crystal, space group, system, method, remark, quadrupole coupling eQVzz/h of ⁶⁷Zn [MHz], net spin on the atom (in its Voronoi cell) [electrons]
wurtzite zinc oxide, -, "F–vacancy defect pair (FO–VZn), charge +1, spin 1, about Cs symmetry, nucleus: Zn with 4 O at 1.94 to 2.01 Å, 2.01 Å from the atom with the most spin, mean of 2 alike, the higher in isotropic coupling's size of 2 such", PBEsol on HSE06 geometries, -, 11.2, 0.017
IGZO, P2/m, "Ga–vacancy defect pair (GaZn–VZn), Ga and Zn ordered in rows, charge 0, spin 1/2, about Cs symmetry, nucleus: Zn with 4 O at 1.96 to 2.02 Å, 4.38 Å from the atom with the most spin", PBEsol on HSE06 geometries, this charge is never the stable one, 6.11, 0.008